Calculated properties

La2PbCl2 (P-3m1), neutral Cl-on-Pb antisite, 30-atom cell, from the pure elements by rVV10 → energy of formation -1.24 eV
In2KClBr2 (I4/mmm) by PBEsol → unit cell dimension a 4.533 Å, c-axis length 19.30 Å, mass per unit volume 3.885 g/cm3, mean nearest-neighbour (NN) spacing 3.169 Å, minimum distance between any two atoms 3.131 Å
SnPb7S8 (P4/mmm), S(Pb)^{×} (site 4 of 4), 32-atom supercell, referenced to the pure elements by r²SCAN+rVV10 (remark: doubtful: the cell's symmetry or starting geometry may have kept it from a lower structure) → energy of formation 4.00 eV
InCdBr3 (Pnma), Te substituting for Br (2-fold site), 1 in 24 by revPBE0 (remark: doubtful) → calculated maximum gap around the Fermi energy 1.923 eV